Calculated properties

[LDA] HfSnS4 (P3m1, #156): hole mass (harmonic mean over directions) = 0.695 m_e
[LDA] HfZrCl8 (P2), +2% biaxial strain in the (100) plane, other dimensions held (remark: doubtful): hole mass (harmonic mean over directions) = 2.101 m_e
[PBE+D3(BJ)] LaLuAl2O6 (Pmma, #51), (010) biaxial strain, ε = -2.4% (remark: doubtful): hole mass (harmonic mean over directions) = 1.449 m_e
[GGA-PBEsol] Ba2ScTaO6 (P4/mmm, #123) (remark: doubtful): hole mass (harmonic mean over directions) = 1.632 m_e